Computed values

Compound, Space group, System, Functional, Local spin population from Voronoi analysis [electrons]
monoclinic hafnium oxide, "P21/c, #14", "copper–yttrium defect pair (Cu_i–Y_Hf), charge +1, spin 1/2, about C1 symmetry, nucleus: Hf with 7 O at 2.05 to 2.20 Å and 1 Cu at 2.55 Å, 2.55 Å from the atom with the most spin", DD-PBE0 on HSE06 geometries, -0.005